InGaTe5 (space group I-4, No. 82) by DFT-r2SCAN (remark: doubtful: it includes the strain energy of another functional's geometry) → enthalpy of mixing ΔH_mix from the I4/m end members Ga2Te5 and In2Te5 4.999 meV atom⁻¹